MACE-MPA-0 (machine-learned potential) run on Heusler MnFe2Al finished: mean atomic volume = 11.6 Å³ per atom